SnHf2S5Te [P3m1]; MS2; density of states N(E) averaged over approximately EF ± 0.2 eV 0.334 states/eV per atom